Compound & Symmetry & Method & Result \\
\hline
NaLaHgSe3 & R3m & r2SCAN+rVV10 & largest principal effective mass of holes 4.07 m₀; energy separation to the next band at the valence band maximum 0.00 eV; minimum CB to CB+1 separation ΔE_min around the CBM 2.13 eV; minimum splitting between the top two valence bands near the VBM 0.00 eV; energy separation between the CBM and the opposite-spin conduction band edge 0.00 eV; energy separation between the VBM and the opposite-spin valence band edge 0.00 eV \\
BaPd3Be2 & P6/mmm & DFT-r2SCAN & calculated density 8.01 g/cc; cohesive energy 4.19 eV atom⁻¹; N(E_F) 0.317 per eV per atom \\